Computed values

Task: estimate the DFT (r2SCAN) result for Ga2Al3BAs6 (Cm).
Answer: hole effective mass (harmonic mean over directions) 0.197 m_0